First-principles data

Crystal & Space group & Case & Functional & Remark & Result \\
\hline
ZrCl4 adsorbed on bare Pt(111) & - & coverage 0.94 per nm², intact & r2SCAN+rVV10 & - & energy cost of deforming the surface to its adsorbed geometry 0.23 eV; deformation energy of the adsorbate 2.41 eV; interaction energy of the deformed adsorbate and surface -4.74 eV; non-local van der Waals contribution to the adsorption energy -0.79 eV; ΔE_ZPE on adsorption 0.02 eV; ω_max of the adsorbate (harmonic) 386 cm-1 \\
Fe at the coincidence interface of Cu(111) with β-Si3N4(0001) & - & one solute atom per 0.50 nm², matched at 9:1 surface cells, rotated by 0°, Si3N4 strained by -0.3% and -0.3% & RPBE & not checked against measurements; an idealized interface, with no sites tried inside the Si3N4 & segregation energy at the preferred site with respect to the substitutional position in bulk Cu (negative = exothermic) -0.46 eV \\
Nb & Im-3m & Si solute substituting for Nb at the screw dislocation with Burgers vector 1/2⟨111⟩, slip vector 1/2⟨111⟩, line sense along ⟨111⟩, one defect per 8.5 Å of dislocation length & GGA-PBEsol & - & nearest-neighbor distance of Si at the dislocation core 2.68 Å; Löwdin charge on Si at the dislocation core -0.36 e; distance of the lowest-energy site from the dislocation core centre 3.3 Å; percentage excess in Voronoi volume at its preferred site in the pristine core 0.8 % \\
H/Si(100)-(2×1) at 1 ML coverage (one H on each dimerized Si) & - & band of the Mo-Cl stretch of Cl bonded to Mo (mixed with the motion of the slab's own bonds; one mode per cell) at the reacting site after the step Si-H* + MoCl5 → Si-MoCl4* + HCl, cell area 1.2 nm² & rev-vdW-DF2 & not checked against measurements; the product may have lower forms; less sure, as it couples to atoms that were held & surface-normal component of the infrared intensity per cell 0.0 km/mol \\
magnesium-doped wurtzite ZnO (25% of cation sites) with dopants only in alternate basal planes & - & fully relaxed Zn36Mg12O48 supercell & r²SCAN & not checked against measurements & cell length a 3.246 Å; lattice constant c 5.178 Å \\
BaNb4O6 & P4/mmm & r²SCAN geometry & PBEsol + Boltzmann transport with a constant relaxation time & the same calculation in r2SCAN missed its lab check on Hall coefficients for a constant mean free path & ordinary RH at 295 K (H ∥ a, low-field limit, negative if electron-like) -1.84 ×10⁻¹⁰ m³/C; low-field ordinary Hall coeff. (295 K, B ∥ c, n-type negative) -1.16 ×10⁻¹⁰ m³/C; 295 K ordinary Hall coeff. (low field, avg. over directions, − for electrons, + for holes) -1.61 ×10⁻¹⁰ m³/C \\
the gas-phase dissociation SnCl2(NEt2)⁺ (in loosely held pieces) → SnCl(NEt2) + Cl⁺ & - & - & ωB97M-V//ωB97X-D3(BJ) & not checked against measurements & reaction energy for dissociation at 0 K 9.26 eV \\
MeCpH adsorbed on Rh(111) & - & MeCpH: 1-methylcyclopentadiene & detailed balance with unit sticking on RPBE//rev-vdW-DF2 & the same calculation in rev-vdW-DF2 missed its lab check on binding energies & lg(k_des/s⁻¹) at T = 200 °C 11.9; lg(k_des/s⁻¹) at T = 300 °C 13.1; lg(k_des/s⁻¹) at T = 400 °C 13.8 \\
amorphous In-Ga-Zn oxide (In:Ga:Zn = 2:1:2) & - & Zn atom (bonded to 4 O; 3.56 Å from the defect) at interstitial H (charge +1; as a hydroxyl; nearest metals Ga at 2.3 Å, Zn at 2.4 Å, Ga at 2.5 Å, Ga at 2.9 Å and In at 3.3 Å) & LAK on r2SCAN geometries & such values missed their lab check; a learned potential made the glass; includes a lasting rearrangement of the glass & ⁶⁷Zn C_Q 25.6 MHz \\
bare copper(111) & - & reaction C4H9S* → C4H8 + SH* at a full inhibitor layer of butanethiol (bound by BuSH → C4H9S* + ½ H2; 6.1 per nm²), 1.48 nm² supercell & rev-vdW-DF2//r2SCAN+rVV10 & r2SCAN+rVV10 missed its lab check on layers' densities and losses; a higher saddle may lie on the way; its electronic state is in doubt & reaction barrier 2.08 eV \\
ZrSi2 & Cmcm & stoichiometric composition & r2SCAN + transition-state theory with r2SCAN vibrations & this method missed its lab check on diffusion in compounds; a lower path may exist & Ea(Zr, ∥ c, 300 °C) for net transport, non-tracer 4.70 eV; base-10 logarithm of the net-transport diffusion coefficient of zirconium along [001], as distinct from its tracer value, in cm²/s at 100 °C -62.8; base-10 logarithm of the net-transport diffusion coefficient of zirconium along [001], as distinct from its tracer value, in cm²/s at 300 °C -40.6; base-10 logarithm of the net-transport diffusion coefficient of zirconium along [001], as distinct from its tracer value, in cm²/s at 400 °C -34.5; Arrhenius pre-exponential term for net Zr transport diffusivity along [001], not tracer diffusivity 5 cm²/s; activation volume for net-transport (non-tracer) diffusion of Zr along the c axis 1.47 atomic volumes \\
random bcc W0.833Ti0.167 alloy & - & - & r²SCAN & - & average Bader charge of Ti 1.20 e; average Bader charge of W -0.24 e \\
bare Ru(0001) versus amorphous HfO2 with 6.7 OH per nm² & - & initial uptake of (cyclopentadienyl)tris(dimethylamido)hafnium after the inhibitor 2,2,6,6-tetramethyl-3,5-heptanedione (enol) (100 Pa; a layer with a one-molecule gap in each cell wherever it stays), precursor at 10 Pa & transition-state theory on r2SCAN+rVV10 (no better than guessing on published processes) & this method missed its lab check on sticking probabilities; first steps on ideal surfaces, not a film's selectivity; one patch of a glass that a learned potential made; this approach missed its lab check on selectivity; uptake on Ru(0001) is rough & lg of the substrate-to-substrate uptake rate ratio, Ru(0001) divided by HfO2, T = 150 °C 0.0 \\
gas-phase formation of SiH2ClSiCl3 and SiCl4 from SiH2Cl2 and Si2Cl6 by silylation & - & - & PW6B95-D3(BJ)//ωB97X-D3(BJ) & not checked against measurements & enthalpy of the singlet transition state relative to the separated reactants at 298 K 242.4 kJ/mol \\
TiN(100) (clean surface) & - & reaction Ru(tmm)(CO)3 → Ru(tmm)(CO)2* + CO* (Ru(tmm)(CO)3 = tricarbonyl(trimethylenemethane)ruthenium) at a full inhibitor layer of hexafluoroacetylacetone (enol) (bound by Hhfac → C5HO2F6* + ½ H2; 2.8 per nm²), 1.78 nm² supercell & rev-vdW-DF2//r2SCAN+rVV10 & not checked against measurements; from a constrained structure, not a true saddle; its electronic state is in doubt & transition-state energy relative to the separated reactants 3.75 eV; activation barrier from the adsorbed state 4.11 eV; change in transition-state energy on inhibition, inhibited minus uninhibited, most favourable site on each surface 4.05 eV \\
gas-phase reaction WO2Cl2 + NH3 → WO2Cl(NH2) + HCl & - & - & ωB97M(2)//PBE0-D3(BJ) & not checked against measurements & enthalpy change of the reaction at 298 K 33.6 kJ/mol \\
Si3N4 on the polar faces of Al0.25Ga0.75N & - & model's 8 N atoms bonded to two Si and one H in the amorphous Si3N4 in a stack & PBEsol on HSE06 geometries & atoms' shifts narrowly missed their lab check; one small model of the interface; includes this model's interface dipole & mean initial-state N 1s binding energy shift relative to the average in the Al0.25Ga0.75N interior -0.43 eV; min ΔEB(N 1s, initial state) relative to the Al0.25Ga0.75N interior mean -0.94 eV; N 1s core-level BE shift (initial state, highest value, relative to the mean inside the Al0.25Ga0.75N) 0.01 eV \\
the gas-phase reaction CdBr → Cd + Br & - & - & ωB97M-V//PBE0-D3(BJ) & - & bond dissociation enthalpy (BDE) at 298 K 147.1 kJ/mol; ΔG (298 K, 1 bar) 124 kJ/mol; ΔG (500 K, 1 bar) 108 kJ/mol; ΔG (700 K, 1 bar) 92 kJ/mol \\
isolated slab of 12 cation layers cleaved from bulk α-Al2O3 (corundum, R-3c) along the (10-10) plane & - & Miller indices referred to a 4.8 × 4.8 × 13.0 Å cell, 2 NH3 adsorbed per 62 Å² surface cell on each side & r2SCAN+rVV10 & not checked against measurements & average Bader charge on the cations of cation plane 1, counting inwards from the surface (mean of the two sides) 2.48 e; average Bader charge on the cations of cation plane 2, counting inwards from the surface (mean of the two sides) 2.51 e; average Bader charge on the cations of cation plane 3, counting inwards from the surface (mean of the two sides) 2.52 e; average Bader charge on the cations of cation plane 4, counting inwards from the surface (mean of the two sides) 2.52 e; average Bader charge on the cations of cation plane 5, counting inwards from the surface (mean of the two sides) 2.52 e; average Bader charge on the cations of cation plane 6, counting inwards from the surface (mean of the two sides) 2.52 e \\
a-InGaZnO (In:Ga:Zn = 4:1:1) & - & O atom (bonded to 4 In; 2.69 Å from the defect) at an O vacancy (charge +2; the missing O was bonded to 4 In; nearest metals In at 2.3 Å, In at 2.3 Å, In at 2.5 Å, In at 2.6 Å and Ga at 3.7 Å) & r²SCAN & such values missed their lab check; a learned potential made the glass & electric quadrupole coupling constant C_Q of the O-17 nucleus 3.99 MHz; quadrupolar asymmetry parameter ηQ 0.51 \\
unsupported 6-cation-layer (100) slab cleaved from ferroelectric o-ZrO2 (Pca21) & - & c-axis polarization, 4 H2O added to each side of the slab, in-plane cell area 26 Å² & r2SCAN+rVV10 & not checked against measurements; some molecules are loosely bound and turn easily; sensitive to the arrangement of H & avg. bond length (cation layer no. 1 from the higher-vacuum-level surface) 2.140 Å; avg. bond length (cation layer no. 2 from the higher-vacuum-level surface) 2.145 Å; avg. bond length (cation layer no. 3 from the higher-vacuum-level surface) 2.147 Å; avg. bond length (cation layer no. 4 from the higher-vacuum-level surface) 2.148 Å; avg. bond length (cation layer no. 5 from the higher-vacuum-level surface) 2.149 Å; avg. bond length (cation layer no. 6 from the higher-vacuum-level surface) 2.145 Å \\
stepped Ru(10-15) slab with one Ta-for-Ru substitution in its topmost atomic plane & - & - & rev-vdW-DF2 & - & Ta z-coordinate relative to the top atoms of the clean slab (positive towards vacuum) 0.04 Å; Ta off-centering distance 0.10 Å; nearest-neighbor Ta–Ru distance 2.56 Å; Ta Bader charge 0.98 e; max. host atom displacement 0.06 Å \\
a-InGaZnO (In:Ga:Zn = 1:1:2) & - & O atom (neighbours Zn at 1.98 Å (which has 4 O), In at 2.13 Å (4 O), In at 2.26 Å (6 O), In at 2.34 Å (5 O); 2.13 Å from the defect) at an O vacancy holding one H (charge 0; as H on metal; the missing O was bonded to 1 In, 1 Ga and 2 Zn; nearest metals Zn at 1.9 Å, Ga at 2.0 Å, In at 2.1 Å, Zn at 2.3 Å and Zn at 3.4 Å) & LAK on r2SCAN geometries & a learned potential made the glass; it may ionize in a larger cell; this form is never the stable one in HSE06 & s-projected atomic spin population (PAW sphere) 0.007 electrons; p-projected spin density integrated over the atomic PAW sphere 0.065 electrons \\
short-circuited Pt(001)/PbTiO3(001)/Pt(001) capacitor with a tetragonal P4mm film & - & 17 cation planes thick, ending in PbO, fcc Pt strained to fit the film, abrupt single-domain model, with La in place of all the outermost cations at its top interface & PBEsol on r2SCAN+rVV10 geometries & not checked against measurements; carriers spilled into the film in r2SCAN+rVV10, so barriers and fields reflect a pinned band edge, not the interface; a band edge is near the Fermi level in r2SCAN+rVV10, so carriers may spill into the film & ferroelectric modulation of the two-interface mean electron barrier (P↑ minus P↓) -0.88 eV \\
Rh in place of one Mo atom 2.1 Å below the Mo(110) surface & - & - & rev-vdW-DF2 & - & Rh z-coordinate relative to the top atoms of the clean slab (positive towards vacuum) -2.18 Å; Rh off-centering distance 0.06 Å; nearest-neighbor Rh–Mo distance 2.73 Å; Rh Bader charge -0.82 e; max. host atom displacement 0.11 Å \\
an antiparallel bilayer of MoS2 in AbA AcA stacking & - & sites lettered from the bottom, anions in capitals & rev-vdW-DF2 & not checked against measurements; sensitive to the choice of valence shells & total energy referenced to the AbA BaB-stacked structure 69.05 meV per unit cell; spacing of the atomic planes bounding the van der Waals gap 3.600 Å \\
wurtzite ZnO & P63mc & interstitial P & HSE & a lower state may be missing; the guest may have taken a host atom's site; this method missed its lab check & max. stable charge state q 5 e \\
w-AlN & - & O_N center, charge 0, spin 1/2, about Cs symmetry, nucleus: Al with 4 N at 1.89 to 1.92 Å, 2.95 Å from the atom with the most spin & DD-PBE0 on HSE06 geometries & this charge is never the stable one; the isotropic part lacks core polarization & ²⁷Al isotropic hyperfine coupling constant -9.65 MHz; ²⁷Al anisotropic hyperfine constant b (A∥ = a + 2b) 3.09 MHz \\
Al(C2H5)2Cp adsorbed on Al-terminated RuAl(100) & - & - & optB88-vdW//rev-vdW-DF2 & the same calculation in rev-vdW-DF2 missed its lab check on binding energies & harmonic Gibbs free energy of adsorption at 10 Pa and 200 °C -0.36 eV; harmonic Gibbs free energy of adsorption at 10 Pa and 300 °C -0.03 eV; harmonic Gibbs free energy of adsorption at 10 Pa and 400 °C 0.29 eV \\
gaseous PdH2⁻ & - & anion of: palladium dihydride & ωB97M-V//ωB97X-D3(BJ) & - & lowest-energy spin multiplicity 2 \\
an isolated pair of neutral K and Re atoms & - & lowest electronic state found, head-on collision, by centre-of-mass energy & scalar-relativistic MP2 & not checked against measurements & r_min at 300 eV 0.842 Å; r_min at 1000 eV 0.609 Å \\
monoclinic Ga2O3 & - & H_O center, 4i site, CN = 3 (Ga), mean d = 1.87 Å & r2SCAN with HSE06 band edges & a charge may not be stable; the host's gap may be too narrow; the carriers probably lie mostly on the host's atoms; this method missed its lab check & E(1+/1−) - E_VBM 4.14 eV; E_CBM - E(1+/1−) 0.06 eV \\